Simulation summary

crystal & symmetry & case & theory & result \\
\hline
NbRh₃B & No. 221 & - & PET-MAD-S 1.6 (machine-learned potential) & formation energy -0.37 eV atom⁻¹ \\
Mg₄ZrAg₅ & No. 123 & - & TM & R at 589 nm 64.99 %; refractive index at 589 nm 2.086; k (589 nm) 3.783; refractive index at 193 nm 0.809; k (193 nm) 1.380 \\
Na₂InAlS₄ & No. 82 & same cell size and shape as Na₂InAlSe₄ & DD-PBE0 & computed bandgap 3.90 eV \\
W₂Nb₂C₃ & No. 12 & same cell size and shape as Ta₂Nb₂C₃ & DFT (PBEsol) & DOS near E_F (about ±0.2 eV) 0.416 states/eV per atom \\
Ti₄N₃SO & No. 8 & (001) biaxial strain, ε = -0.8% & DFT (r2SCAN) & first-shell N bond distance (max.) 2.178 Å; perpendicular strain ε_⊥ along the (001) normal 0.496 % \\
Gd₂CoAl₄Si₂ & No. 139 & - & DFT (PBEsol) & DOS near E_F (about ±0.2 eV) 0.376 states/eV per atom; spin polarization P close to the Fermi level -27.22 %; largest single-site spin moment (m_max) 6.830 μB \\
Mg₂Mn₂S₃Se & No. 8 & [001] axis strained uniaxially by +2% & hybrid DFT (HSE06) & computed bandgap 3.02 eV \\
RbNaTa₂O₆ & No. 38 & same cell size and shape as KNaTa₂O₆ & DFT (PBEsol) & nearest-neighbor distance averaged over all atoms 2.137 Å; mean distance d_avg of the 12 nearest atoms from the Rb site 2.841 Å \\